Computed values

[r2SCAN+rVV10] InY2Se (R-3m): ωp = 3.69 eV, Fermi-surface rms average of vF = 5.73 ×10⁵ m/s, interconnect figure of merit ρλ = 21.4 ×10⁻¹⁶ Ω m², minimum plasma frequency = 3.51 eV, ωp,max = 3.78 eV, product of resistivity and electron mean free path along the most favourable axis = 21.1 ×10⁻¹⁶ Ω m²
[r2SCAN meta-GGA] In5Zn2Zr4 (P2/m): ωp = 2.14 eV, Fermi-surface rms average of vF = 3.59 ×10⁵ m/s, interconnect figure of merit ρλ = 42.3 ×10⁻¹⁶ Ω m², minimum plasma frequency = 1.57 eV, ωp,max = 2.65 eV, product of resistivity and electron mean free path along the most favourable axis = 28.4 ×10⁻¹⁶ Ω m²
[r2SCAN+rVV10] Re2NaO2Cl6 (Immm): ωp = 3.44 eV, Fermi-surface rms average of vF = 6.67 ×10⁵ m/s, interconnect figure of merit ρλ = 28.3 ×10⁻¹⁶ Ω m², minimum plasma frequency = 0.10 eV, ωp,max = 5.95 eV, product of resistivity and electron mean free path along the most favourable axis = 9.45 ×10⁻¹⁶ Ω m²
[r2SCAN meta-GGA] NbRu2Si (P4/mmm): ωp = 5.87 eV, Fermi-surface rms average of vF = 5.27 ×10⁵ m/s, interconnect figure of merit ρλ = 8.65 ×10⁻¹⁶ Ω m², minimum plasma frequency = 3.09 eV, ωp,max = 6.85 eV, product of resistivity and electron mean free path along the most favourable axis = 6.57 ×10⁻¹⁶ Ω m²
[r2SCAN+rVV10] Pt5RhBa12 (C2/m): ωp = 2.20 eV, Fermi-surface rms average of vF = 4.47 ×10⁵ m/s, interconnect figure of merit ρλ = 46.4 ×10⁻¹⁶ Ω m², minimum plasma frequency = 1.71 eV, ωp,max = 2.41 eV, product of resistivity and electron mean free path along the most favourable axis = 39.7 ×10⁻¹⁶ Ω m²
[r2SCAN meta-GGA] SnNiTe (Pmn21): ωp = 3.21 eV, Fermi-surface rms average of vF = 4.81 ×10⁵ m/s, interconnect figure of merit ρλ = 24.4 ×10⁻¹⁶ Ω m², minimum plasma frequency = 2.88 eV, ωp,max = 3.74 eV, product of resistivity and electron mean free path along the most favourable axis = 20.1 ×10⁻¹⁶ Ω m²
[r2SCAN meta-GGA] Zn2CuHf (Cmcm): ωp = 4.84 eV, Fermi-surface rms average of vF = 4.89 ×10⁵ m/s, interconnect figure of merit ρλ = 11.3 ×10⁻¹⁶ Ω m², minimum plasma frequency = 3.29 eV, ωp,max = 6.10 eV, product of resistivity and electron mean free path along the most favourable axis = 7.27 ×10⁻¹⁶ Ω m²
[r2SCAN meta-GGA] GaNi7Sb2 (I4/mmm): ωp = 3.81 eV, Fermi-surface rms average of vF = 3.79 ×10⁵ m/s, interconnect figure of merit ρλ = 14.3 ×10⁻¹⁶ Ω m², minimum plasma frequency = 3.65 eV, ωp,max = 4.11 eV, product of resistivity and electron mean free path along the most favourable axis = 13.4 ×10⁻¹⁶ Ω m²
[r2SCAN meta-GGA] Zr5AlSn3 (P63/mcm): ωp = 2.65 eV, Fermi-surface rms average of vF = 2.95 ×10⁵ m/s, interconnect figure of merit ρλ = 23.2 ×10⁻¹⁶ Ω m², minimum plasma frequency = 1.92 eV, ωp,max = 3.69 eV, product of resistivity and electron mean free path along the most favourable axis = 13.4 ×10⁻¹⁶ Ω m²
[r2SCAN meta-GGA] Al2AuCu (Pmm2): ωp = 6.30 eV, Fermi-surface rms average of vF = 9.54 ×10⁵ m/s, interconnect figure of merit ρλ = 12.5 ×10⁻¹⁶ Ω m², minimum plasma frequency = 5.90 eV, ωp,max = 6.75 eV, product of resistivity and electron mean free path along the most favourable axis = 11.3 ×10⁻¹⁶ Ω m²
[r2SCAN+rVV10] SnHg2S (P21/m): ωp = 2.93 eV, Fermi-surface rms average of vF = 8.03 ×10⁵ m/s, interconnect figure of merit ρλ = 48.9 ×10⁻¹⁶ Ω m², minimum plasma frequency = 2.02 eV, ωp,max = 3.47 eV, product of resistivity and electron mean free path along the most favourable axis = 37.8 ×10⁻¹⁶ Ω m²
[r2SCAN meta-GGA] La3Ni4Zn7 (C2/m): ωp = 3.26 eV, Fermi-surface rms average of vF = 3.52 ×10⁵ m/s, interconnect figure of merit ρλ = 17.6 ×10⁻¹⁶ Ω m², minimum plasma frequency = 2.49 eV, ωp,max = 3.98 eV, product of resistivity and electron mean free path along the most favourable axis = 12.6 ×10⁻¹⁶ Ω m²
[r2SCAN meta-GGA] Mo2Sc4C3S3 (C2/c): ωp = 1.01 eV, Fermi-surface rms average of vF = 2.58 ×10⁵ m/s, interconnect figure of merit ρλ = 131 ×10⁻¹⁶ Ω m², minimum plasma frequency = 0.55 eV, ωp,max = 1.39 eV, product of resistivity and electron mean free path along the most favourable axis = 74.6 ×10⁻¹⁶ Ω m²
[r2SCAN+rVV10] Nd4Sb3 (I-43d): ωp = 2.34 eV, Fermi-surface rms average of vF = 2.52 ×10⁵ m/s, interconnect figure of merit ρλ = 23.7 ×10⁻¹⁶ Ω m²
[r2SCAN meta-GGA] Zn2AgMgCa (Imm2): ωp = 6.68 eV, Fermi-surface rms average of vF = 8.46 ×10⁵ m/s, interconnect figure of merit ρλ = 9.96 ×10⁻¹⁶ Ω m², minimum plasma frequency = 6.58 eV, ωp,max = 6.87 eV, product of resistivity and electron mean free path along the most favourable axis = 9.20 ×10⁻¹⁶ Ω m²
[r2SCAN meta-GGA] NiCoCr (Imm2): ωp = 2.88 eV, Fermi-surface rms average of vF = 2.09 ×10⁵ m/s, interconnect figure of merit ρλ = 13.7 ×10⁻¹⁶ Ω m², minimum plasma frequency = 2.36 eV, ωp,max = 3.28 eV, product of resistivity and electron mean free path along the most favourable axis = 11.1 ×10⁻¹⁶ Ω m²
[r2SCAN meta-GGA] MgCu6S6 (R-3m): ωp = 2.77 eV, Fermi-surface rms average of vF = 3.57 ×10⁵ m/s, interconnect figure of merit ρλ = 23.8 ×10⁻¹⁶ Ω m², minimum plasma frequency = 1.07 eV, ωp,max = 3.31 eV, product of resistivity and electron mean free path along the most favourable axis = 16.8 ×10⁻¹⁶ Ω m²
[r2SCAN meta-GGA] Al3Ga2Hf2 (C2/m): ωp = 4.13 eV, Fermi-surface rms average of vF = 6.56 ×10⁵ m/s, interconnect figure of merit ρλ = 19.6 ×10⁻¹⁶ Ω m², minimum plasma frequency = 3.77 eV, ωp,max = 4.59 eV, product of resistivity and electron mean free path along the most favourable axis = 16.1 ×10⁻¹⁶ Ω m²
[r2SCAN meta-GGA] CaAuAl (P-62m): ωp = 4.73 eV, Fermi-surface rms average of vF = 6.08 ×10⁵ m/s, interconnect figure of merit ρλ = 15.1 ×10⁻¹⁶ Ω m², minimum plasma frequency = 4.61 eV, ωp,max = 4.78 eV, product of resistivity and electron mean free path along the most favourable axis = 14.1 ×10⁻¹⁶ Ω m²
[r2SCAN meta-GGA] GaAu6Cu5 (P2/m): ωp = 7.36 eV, Fermi-surface rms average of vF = 10.5 ×10⁵ m/s, interconnect figure of merit ρλ = 9.82 ×10⁻¹⁶ Ω m², minimum plasma frequency = 7.28 eV, ωp,max = 7.41 eV, product of resistivity and electron mean free path along the most favourable axis = 9.60 ×10⁻¹⁶ Ω m²
[r2SCAN meta-GGA] Al2Ba2Ge3 (C2/m): ωp = 1.84 eV, Fermi-surface rms average of vF = 3.01 ×10⁵ m/s, interconnect figure of merit ρλ = 46.9 ×10⁻¹⁶ Ω m², minimum plasma frequency = 1.05 eV, ωp,max = 2.29 eV, product of resistivity and electron mean free path along the most favourable axis = 31.7 ×10⁻¹⁶ Ω m²
[r2SCAN meta-GGA] V2Te3 (P21/m): ωp = 0.74 eV, Fermi-surface rms average of vF = 1.81 ×10⁵ m/s, interconnect figure of merit ρλ = 251 ×10⁻¹⁶ Ω m², minimum plasma frequency = 0.66 eV, ωp,max = 0.86 eV, product of resistivity and electron mean free path along the most favourable axis = 219 ×10⁻¹⁶ Ω m²
[r2SCAN meta-GGA] LaYRhPd (Amm2): ωp = 3.99 eV, Fermi-surface rms average of vF = 4.82 ×10⁵ m/s, interconnect figure of merit ρλ = 15.6 ×10⁻¹⁶ Ω m², minimum plasma frequency = 3.34 eV, ωp,max = 4.44 eV, product of resistivity and electron mean free path along the most favourable axis = 13.5 ×10⁻¹⁶ Ω m²
[r2SCAN meta-GGA] AuPd6Ba2Sb (C2/m): ωp = 2.55 eV, Fermi-surface rms average of vF = 4.22 ×10⁵ m/s, interconnect figure of merit ρλ = 33.1 ×10⁻¹⁶ Ω m², minimum plasma frequency = 2.04 eV, ωp,max = 2.77 eV, product of resistivity and electron mean free path along the most favourable axis = 28.1 ×10⁻¹⁶ Ω m²